Computed values

Compound, Space group, Functional, Surface energy γ [J/m2]
ZnBeS2 (11-20), "R3m, No. 160", r2SCAN+rVV10, 0.65